Calculated properties

The (101) facet of AlKTe2 (space group I4/mcm, #140) (5.3 Å film) was studied in PET-MAD-S 1.6 (machine-learned potential), where its surface energy γ equals 0.14 J m-2.